DFT results

[r2SCAN+D3(BJ)] Au8Cu [I4/mmm] (remark: doubtful: it includes the strain energy of another functional's geometry): formation energy = 0.00 eV per atom
[PET-OMAD-S (machine-learned potential)] V₅W₃Sn [Imm2]: formation energy = 0.02 eV per atom
[DFT (PBEsol)] VSn₂Se₆ [P-31m] (remark: doubtful: it includes the strain energy of another functional's geometry): formation energy = -0.41 eV per atom
[MACE-MPA-0 (machine-learned potential)] Ca₃La₄ [I4/mmm]: formation energy = 0.02 eV per atom
[MACE-MPA-0 (machine-learned potential)] Co₂CuSn₄ [R-3m]: formation energy = -0.04 eV per atom
[DFT (r2SCAN)] SrZn2F6 [C2/m]: formation energy = -3.11 eV per atom
[r2SCAN+rVV10] NaTlO2 [I41/amd]: formation energy = -1.25 eV per atom
[MACE-MPA-0 (machine-learned potential)] SrZnO2 [Pna21]: formation energy = -2.17 eV per atom
[hybrid DFT (HSE06)] Y₃NiAl₃Ge₂ [P-62m] (remark: doubtful: it includes the strain energy of another functional's geometry): formation energy = -0.84 eV per atom
[DFT (r2SCAN)] Ag₆Ga₄Al₂Se₉S₃ [P1]: formation energy = -0.64 eV per atom
[vdW-DF2] HfNbC [Cm]: formation energy = -0.57 eV per atom
[MS-B86bl] Zr₃CoBi [P2₁/m] (remark: doubtful: it includes the strain energy of another functional's geometry): formation energy = -0.39 eV per atom
[revTPSS] ordered InSb₂O₄Br₀.₅Cl₀.₅ [I4/mmm]: formation energy = -1.40 eV per atom
[r2SCAN+D3(BJ)] In₂Ga₂Al₃N₇ [R3m]: formation energy = -0.85 eV per atom
[MACE-MPA-0 (machine-learned potential)] TiTaNi₂Si₄ [Pmm2]: formation energy = -0.43 eV per atom
[BEEF-vdW] Ta2Ru3Al [P4/mmm] (remark: doubtful: it includes the strain energy of another functional's geometry): formation energy = -0.54 eV per atom
[hybrid DFT (HSE06)] TiRhCu [I4mm] (remark: doubtful: it includes the strain energy of another functional's geometry): formation energy = -0.61 eV per atom
[PET-OMat-S (machine-learned potential)] Ni₇GaAs₂ [I4/mmm]: formation energy = -0.25 eV per atom
[optB88-vdW] HfIrGe [P63mc] (remark: doubtful: it includes the strain energy of another functional's geometry): formation energy = -0.69 eV per atom
[DFT (PBEsol)] ordered AgGa₂AsSe₀.₅S₁.₅ [C2]: formation energy = -0.40 eV per atom
[hybrid DFT (HSE06)] BaBi₃ [Pm-3m] (remark: doubtful: it includes the strain energy of another functional's geometry): formation energy = -0.49 eV per atom
[PET-MAD-S 1.6 (machine-learned potential)] ordered Si₄Sn₂.₅Ge₀.₅C [I-42m]: formation energy = 0.49 eV per atom
[PET-MAD-S 1.6 (machine-learned potential)] Ag3Cu2Al3 [R3m]: formation energy = 0.04 eV per atom
[PET-OMAD-S (machine-learned potential)] ordered Pt₂ZnIn₀.₅Ga₀.₅ [Amm2]: formation energy = -0.49 eV per atom
[hybrid DFT (HSE06)] RbNaHgF₆ [P312] (remark: doubtful: it includes the strain energy of another functional's geometry): formation energy = -1.65 eV per atom
[SevenNet-0 (machine-learned potential)] MnCu₃In₄ [I4/mmm]: formation energy = 0.13 eV per atom
[DFT (PBEsol)] Ta5Rh [P4/mmm]: formation energy = -0.19 eV per atom
[hybrid DFT (HSE06)] Sc2Zn [I4/mmm] (remark: doubtful: it includes the strain energy of another functional's geometry): formation energy = -0.24 eV per atom
[hybrid DFT (HSE06)] Cs₂Bi₂O₅ [P1]: formation energy = -1.15 eV per atom
[rev-vdW-DF2] VSe₂ [C2/m]: formation energy = -0.72 eV per atom
[DFT (LDA)] Co₆Pd₂FeNi [Amm2] (remark: doubtful: it includes the strain energy of another functional's geometry): formation energy = 0.08 eV per atom
[DFT (LDA)] Cu₂HgSnSe₂S₂ [Fmm2] (remark: doubtful: it includes the strain energy of another functional's geometry): formation energy = -0.31 eV per atom